Calculations on the Mo/o-Hf0.5Zr0.5O2/Mo stack in short circuit ((001)-oriented Pca2_1 film, (110)-oriented metal) (8-cation-layer monodomain film, cation-ordered, sharp interfaces, bcc Mo electrodes strained to the film lattice, 1/2 excess F per terminal cation at the top interface, P referenced to cubic fluorite and directed toward the top electrode) with TASK on r2SCAN+rVV10 geometries (remark: not checked against measurements) yield an out-of-plane electric field in the film (negative if it opposes the polarization) of 1.6 MV/cm.

With r2SCAN+rVV10, we obtain for a shorted capacitor of tetragonal (P42/nmc) HfO2 (100) between O-ended RuO2(100) electrodes (8 cation planes thick, clamped to the polar phase's lattice, pseudocubic indices, fourfold axis in the plane along the polar phase's long axis, rutile RuO2 strained to fit the film, abrupt single-domain model) (remark: not checked against measurements; the film's middle turned polar; an electrode reconstructed) an out-of-plane electric field in the film (magnitude) of 0.4 MV/cm.

With TASK on r2SCAN+rVV10 geometries, we obtain for (0001)-oriented wurtzite Al0.67Sc0.33N between shorted (110)-oriented molybdenum electrodes (8 cation planes thick, ordered alloy with zigzag chains of the rarer cation, bcc Mo strained to fit the film, single domain, with Ti in place of the metal of the electrode's first plane at its top interface, polarized away from the top interface) (remark: not checked against measurements) an out-of-plane electric field in the film (negative if it opposes the polarization) of 6.6 MV/cm.

Calculations on the short-circuited Ru/wz-Al0.67Sc0.33N/Ru heterostructure with all layers (0001)-oriented (8 cation planes thick, ordered alloy with zigzag chains of the rarer cation, hcp Ru strained to fit the film, abrupt single-domain model, with 1/3 N removed for each outermost cation at its top interface, polarized toward the top interface) with TASK on r2SCAN+rVV10 geometries (remark: not checked against measurements) yield an out-of-plane electric field in the film (negative if it opposes the polarization) of -3.6 MV/cm.